Calculated properties

We ran r2SCAN on Sc3Ni4B4C3 [I4/mmm] and found that its average volume of scandium atoms by Bader partitioning is 9.6 Å3, its average volume of nickel atoms by Bader partitioning is 11.5 Å3, its average volume of boron atoms by Bader partitioning is 6.3 Å3 and its average volume of carbon atoms by Bader partitioning is 15.0 Å3.
When Na2HgO2 [I4/mmm] is calculated with r2SCAN, the average volume of sodium atoms by Bader partitioning is 8.4 Å3, the average volume of mercury atoms by Bader partitioning is 25.5 Å3 and the average volume of oxygen atoms by Bader partitioning is 17.0 Å3.
We ran r2SCAN on Mn2Co2RhIrAl2 [P-4m2] and found that its average volume of manganese atoms by Bader partitioning is 10.0 Å3, its average volume of cobalt atoms by Bader partitioning is 13.5 Å3, its average volume of rhodium atoms by Bader partitioning is 20.5 Å3, its average volume of iridium atoms by Bader partitioning is 23.1 Å3 and its average volume of aluminum atoms by Bader partitioning is 5.3 Å3.
We ran r2SCAN on CsK5O [C2/c] and found that its average volume of cesium atoms by Bader partitioning is 57.0 Å3, its average volume of potassium atoms by Bader partitioning is 65.8 Å3 and its average volume of oxygen atoms by Bader partitioning is 23.5 Å3.